- amorphous In-Ga-Zn oxide (In:Ga:Zn = 1:4:1), O atom (neighbours Ga at 1.80 Å (which has 4 O), Ga at 1.81 Å (4 O), Ga at 2.00 Å (4 O); 2.34 Å from the defect) at interstitial H (charge -1; as H on metal; nearest metals Ga at 1.6 Å, Zn at 1.8 Å, Ga at 2.8 Å, Ga at 2.9 Å and Ga at 3.0 Å): LAK on r²SCAN geometries (remark: such values missed their lab check; a learned potential made the glass; usually not the lowest form at this charge) C_Q (e²qQ/h) of ¹⁷O 5.48 MHz, quadrupole asymmetry parameter η 0.70
- product complex of the gas-phase abstraction Pt(CH3)3Cp + F → Pt(CH2)(CH3)2Cp + HF, doublet spin state: PBE0-D3(BJ)//ωB97X-D3(BJ) (remark: not checked against measurements) enthalpy relative to the separated reactants at 298 K -181.4 kJ/mol
- V_O–N complex near the SiO₂/GaN(11̄00) interface, 0.7 Å into the a-SiO₂ from interface 1: r²SCAN (remark: one site in one model; one charge is only metastable; the defect moves or rebonds away from this site; includes a wider rearrangement of the stack; the same calculation in HSE06 missed its lab check) energy of the +2/+1 transition level relative to the valence-band edge of GaN -0.37 eV, energy of the +1/0 transition level relative to the valence-band edge of GaN -0.40 eV
- bare Ge(100) p(2×2) surface with tilted dimers, C atom (bonded to H and 2 C, and to Ge of the surface) of intact adsorbed MgCp2, surface concentration Γ = 0.78 nm⁻²: r²SCAN ΔSCF on r²SCAN+rVV10 geometries (remark: its lab check passed, but had no case like this; partly dissociated, with a bond stretched by over 18%) C 1s binding energy (referenced to the vacuum level of the adsorbate-free surface, calibrated to one measured line) 289.28 eV
- Sc segregated at the Σ9 (221)[11̄0] symmetric tilt grain boundary in bcc Mo, segregation site: most compressed Mo, boundary area per solute atom = 0.89 nm²: r²SCAN (remark: this method missed its lab check) ΔE_seg (bulk Mo substitutional reference, negative = exothermic segregation) 0.60 eV
- Zn₄SeS₃ (#215), substitutional boron on the zinc site, atomically ordered alloy, growth limit most favourable to defect formation, boron and zinc chemical potentials of -0.24 and -1.25 eV, respectively, measured from the elements: r²SCAN with HSE06 band edges (remark: not checked against measurements) E_form at the VBM (q = +1) -0.17 eV, E_form at the VBM (q = 0) 2.77 eV, E_form at the VBM (q = -1) 5.60 eV, E_form at the VBM (q = -2) 9.08 eV, formation energy for EF in the middle of the band gap 1.35 eV
- a-InGaZnO₄ (cooling rate 3 K/ps), In atom (with a share of the trapped electrons; neighbours O at 2.19, 2.19, 2.37 and 2.38 Å; nearest metal Ga at 2.64 Å; 4.89 Å from the defect) at an O vacancy holding one H (charge -1; as H on metal; the missing O was bonded to 1 In, 1 Ga and 1 Zn; nearest metals Zn at 1.7 Å, In at 2.0 Å, Ga at 2.6 Å, Ga at 3.4 Å and Ga at 3.6 Å): r²SCAN (remark: a learned potential made the glass; metals trap two of the electrons, and in HSE06 such forms are almost never as stable as charge +1) sphere-projected s population difference for the same atom (defective minus defect-free) 0.17
- substitutional C on an O site with added H near the amorphous Al₂O₃/amorphous In₃GaZn₂O₈ interface, 0.3 Å into the a-Al₂O₃ from interface 1: TASK (remark: one site in one model; a metastable level in HSE06; the same calculation in HSE06 missed its lab check) Et − Ev (0/-1), a-In₃GaZn₂O₈ 1.01 eV
- CH₃CH₂I* → CH₂CH₂I* + H* on Ir(111) precovered with 4.8 I/nm², 1.03 nm² of surface per periodic cell: harmonic transition-state theory on r²SCAN+rVV10//rev-vdW-DF2 (remark: the same calculation in rev-vdW-DF2 missed its lab check on clean surfaces' barriers; the layer rearranges into a higher form than its reference, and a lower one may exist) 200 °C forward rate constant, log10(k/s⁻¹) 3.5, 300 °C forward rate constant, log10(k/s⁻¹) 5.0, 400 °C forward rate constant, log10(k/s⁻¹) 6.0, log10 of the reverse rate coefficient in s⁻¹ per surface site at 300 °C, for unit coverages of the reacting species 4.7, log10(reaction probability per collision from the gas) at 300 °C, site blocking by the layer ignored -5.5
- gaseous RuO2I, name: iododioxoruthenium: G0W0@ωB97X-D3(BJ)//ωB97X-D3(BJ) (remark: not checked against measurements) IE of occupied level 13, numbered from the top with degenerate levels merged 16.0 eV, IE of occupied level 14, numbered from the top with degenerate levels merged 16.3 eV, IE of occupied level 15, numbered from the top with degenerate levels merged 21.8 eV, IE of occupied level 16, numbered from the top with degenerate levels merged 29.0 eV, IE of occupied level 17, numbered from the top with degenerate levels merged 29.9 eV
- clean GaAs(110) surface, I atom (in H2ISi; bonded to Si) of reacted SiH2I2 (split into H2ISi (on As) and I (on Ga)), surface concentration Γ = 0.74 nm⁻²: r²SCAN ΔSCF on r²SCAN+rVV10 geometries (remark: not checked against measurements; other products may be lower) EB(I 3d5/2) − EB(I 3d5/2, I bonded to Si in SiH₂I₂ gas) -1.17 eV, initial-state contribution to the iodine 3d5/2 chemical shift from iodine bonded to silicon in SiH₂I₂ vapour 0.81 eV, electronic relaxation part of the iodine 3d5/2 XPS shift, referenced to I attached to Si in SiH₂I₂ vapour -1.98 eV
- gas-phase dissociative ionization e⁻ + MgCp(SiMe3) → Mg(SiMe3)⁺ + Cp + 2 e⁻: PBE0-D3(BJ)//ωB97X-D3(BJ) (remark: not checked against measurements) 0 K thermochemical limit for the reaction 9.29 eV
- amorphous Ga-Zn oxide (Ga:Zn = 5:1), Ga atom (bonded to 5 O; 2.56 Å from the defect) at interstitial H (charge +1; as a hydroxyl; nearest metals Ga at 2.5 Å, Ga at 2.6 Å, Ga at 2.6 Å, Ga at 2.7 Å and Ga at 3.3 Å): HSE06 on r²SCAN geometries (remark: such values missed their lab check; a learned potential made the glass; includes a lasting rearrangement of the glass) C_Q (e²qQ/h) of ⁷¹Ga -20.7 MHz
- Al(N(CH3)2)2 adsorbed on Al-terminated θ-CuAl2(001) precovered with 13.7 O per nm², 1.46 nm² of surface per periodic cell: rev-vdW-DF2 (remark: this method missed its lab check on clean surfaces; the surface itself rearranges; the layer rearranges into a lower form than its reference; may include a further rebuilding of the surface) energy of formation from Al(s), CH₄(g), NH₃(g) and H₂(g) 0.57 eV, adsorption energy difference from the bare surface (positive if weaker) -0.92 eV
- Zn at the Σ7 twist grain boundary on the (111) plane of fcc Cu, A = 1.16 nm² per solute: r²SCAN (remark: only its sign was checked against measurements) change in Griffith work of interfacial separation per solute atom (Rice-Wang, negative if embrittling), solute at the energetically preferred site on either fracture surface -0.20 eV, segregation-induced change in ideal work of fracture per unit area, solute at its most stable site on either fracture surface -0.03 J/m^2
- reaction BCl₂(NiPr₂)(g) + e⁻ → BCl₂⁻(g) + NiPr₂(g): ωB97M-V//ωB97X-D3(BJ) (remark: not checked against measurements) 0 K thermochemical limit for the reaction 3.87 eV
- Rh(acac)(cod) adsorbed on Rh(100), acac: acetylacetonate, cod: 1,5-cyclooctadiene: optB88-vdW//rev-vdW-DF2 (remark: the same calculation in rev-vdW-DF2 missed its lab check; some starts fell apart, so it may be short-lived) Ead (negative = bound) -3.23 eV, energy of formation from Rh(s), CH₄(g), H₂O(g) and H₂(g) 10.10 eV
- interstitial fluorine just below the tungsten (100) surface, F coverage of 1.2 atoms/nm², most favorable site at most 2.15 Å beneath the surface: rev-vdW-DF2 (remark: this method missed its lab check on pure metals) ΔE_abs = E(host + F) + ½ E(H₂, gas) − E(host) − E(HF, gas) 4.60 eV, energy relative to the adsorbed state F* 6.36 eV
- the reaction Pt(MeCp)(CH3)3(g) + 26 O3(g) → Pt(s) + 9 CO2(g) + 26 O2(g) + 8 H2O(g): r²SCAN+rVV10//rev-vdW-DF2 (remark: this method missed its lab check, putting depositions too far uphill) reaction energy from total electronic energies -101.38 eV, reaction Gibbs energy at 200 °C with all gaseous species at partial pressures of 1 bar -111.70 eV, reaction Gibbs energy at 300 °C with all gaseous species at partial pressures of 1 bar -113.95 eV, reaction Gibbs energy at 400 °C with all gaseous species at partial pressures of 1 bar -116.15 eV
- the reaction Ti(CH3)Cl3(g) + 7/2 SiH3CH3(g) → TiSi2(s) + 3/2 SiCl2(g) + 3 H2(g) + 9/2 CH4(g): rev-vdW-DF2 (remark: this method missed its lab check, putting depositions too far uphill) reaction energy from total electronic energies -0.30 eV, reaction Gibbs energy at 200 °C with all gaseous species at partial pressures of 1 bar -2.46 eV, reaction Gibbs energy at 300 °C with all gaseous species at partial pressures of 1 bar -2.92 eV, reaction Gibbs energy at 400 °C with all gaseous species at partial pressures of 1 bar -3.38 eV
- a shorted capacitor of tetragonal (P42/nmc) ZrO2 (100) between Pt(110) electrodes, 8 cation planes thick, clamped to the polar phase's lattice, pseudocubic indices, fourfold axis in the plane along the polar phase's long axis, fcc Pt strained to fit the film, abrupt single-domain model: r²SCAN+rVV10 (remark: not checked against measurements) minimum in-plane principal strain applied to the electrode to match the film (positive for tension) -5.3 %, max. principal electrode strain for lattice matching to the film (tensile > 0) -3.6 %
- CH₃ precursor or reactant on an unpassivated monoclinic HfO₂(1̄11) surface, intact molecule, surface coverage 0.76 nm^-2: rev-vdW-DF2//r²SCAN+rVV10 (remark: not checked against measurements) energy of adsorption, negative when adsorption is favorable -0.48 eV
- NiF2(110), reaction Ni* + 2 F* + PMe3(g) → Ni vacancy + NiF2(PMe3)(g) at a top Ni atom (originally bonded to 5 F), 1.20 nm² cell: HSE06-D3(BJ)//r²SCAN+rVV10 (remark: not checked against measurements; a structure isn't fully relaxed; another spin state is close in energy) overall energy of reaction per atom etched 3.90 eV
- 3C-carborundum (#216), substitutional platinum on the silicon site, 3C polytype, charge 0, spin 1, about Cs symmetry, nucleus: C with 3 Si at 1.85 to 1.89 Å and 1 Pt at 2.04 Å, 2.04 Å from the atom with the most spin: r²SCAN on HSE06 geometries (remark: the ground state is unsure) spin-up minus spin-down electron count in the atom's Voronoi cell 0.170 electrons
- amorphous In-Ga-Zn oxide (In:Ga:Zn = 1:3:2), Ga atom (bonded to 5 O; 3.31 Å from the defect) at an O vacancy holding two H (charge 0; as two H on metals; the missing O was bonded to 1 Ga and 3 Zn; nearest metals Zn at 1.7 Å, Zn at 2.0 Å, Ga at 2.3 Å, Zn at 2.9 Å and Ga at 3.2 Å): r²SCAN (remark: such values missed their lab check; a learned potential made the glass) C_Q (e²qQ/h) of ⁷¹Ga -6.7 MHz, quadrupole asymmetry parameter η 0.80
- monoclinic β-Ga₂O₃ (C2/m) with 1.67% of the Ga atoms replaced by Nb (6.3×10²⁰ cm⁻³), neutral impurity under periodic boundary conditions, site surrounded by 6 O, site-symmetry group m (Cs), cell held at the undoped r2SCAN lattice, without spin-orbit coupling: TASK on r²SCAN geometries (remark: not checked against measurements; dopant states pin the Fermi level, so the carrier count is an estimate) calculated center of gravity of the majority-spin in-gap impurity band relative to the valence-band maximum 3.79 eV, calculated lower edge of the majority-spin in-gap impurity band relative to the VBM 3.78 eV, calculated top of the majority-spin in-gap impurity band relative to the VBM 3.79 eV, degree of filling of the spin-majority impurity band in the forbidden gap 100 %, Nb contribution to the majority-spin impurity band in the band gap 81 %, projection of the spin-up (majority) in-gap impurity band onto the atoms adjacent to Nb 9 %
- GeH₄/h-BN (freestanding monolayer), intact molecule, surface coverage 0.74 nm^-2: r²SCAN+rVV10 nearest nonbonded approach of adsorbate Ge to surface N 3.47 Å, largest-magnitude change in Ge-H bond length on adsorption (signed) 0.002 Å
- gaseous Mo(C2H5)I3: ωB97M-V//ωB97X-D3(BJ) ground-state spin multiplicity (2S+1) 3
- SiO₂(101) (α-cristobalite, 4.9 single silanols/nm²), band of the rock of CH3 bonded to N (the highest in wavenumber of 3 such; 3 modes per cell) at the reacting site after the step Hf-O-H* + Hf(NMe2)4 → Hf-O-Hf(NMe2)3* + HNMe2 (earlier: HfCl4 binds at O-H and loses Cl as HCl, then H2O replaces the grafted group's Cl with OH, releasing HCl (three times)), cell covering 1.6 square nanometres: r²SCAN+rVV10 (remark: not checked against measurements; the product may have lower forms) surface-normal component of the infrared intensity per cell 36 km/mol
- sinoite (disilicon dinitride oxide), substitutional vanadium on the silicon site, charge -1, spin 1, about C1 symmetry, nucleus: Si with 1 O at 1.63 Å and 3 N at 1.67 to 1.74 Å, 3.0 Å from the atom with the most spin: PBEsol on HSE06 geometries (remark: the isotropic part lacks core polarization) ²⁹Si isotropic hyperfine coupling constant -15.2 MHz, anisotropic ²⁹Si hyperfine constant b (A∥ = a + 2b) -0.84 MHz
- amorphous Ga-Zn mixed oxide with a molar Ga-to-Zn ratio of 1:2, O atom (bonded to 2 Ga and 1 Zn; 3.29 Å from the defect) at interstitial H (charge +1; as a hydroxyl; nearest metals Ga at 2.5 Å, Zn at 2.5 Å, Zn at 2.8 Å, Ga at 3.0 Å and Zn at 3.3 Å): HSE06 on r²SCAN geometries (remark: such values missed their lab check; a learned potential made the glass; includes a lasting rearrangement of the glass) C_Q (e²qQ/h) of ¹⁷O 5.20 MHz
- shorted metal-ferroelectric-metal structure of Pca2_1 Hf₀.₅Zr₀.₅O₂(001) with Ti-terminated TiN(111) as top and bottom electrodes, 8 cation planes thick, ordered alloy, rock-salt TiN strained to fit the film, abrupt single-domain model, polarization counted from cubic fluorite, polarized from bottom to top, with one added H atom between cation planes 4 and 5 from the bottom, one per 79 Å², neutral cell, planes counted from the interface that the polarization points away from: r²SCAN+rVV10 (remark: not checked against measurements; the film became distorted at an interface) LDOS at EF (cation plane 7) 0.11 per eV per cation, LDOS at EF (cation plane 8) 0.36 per eV per cation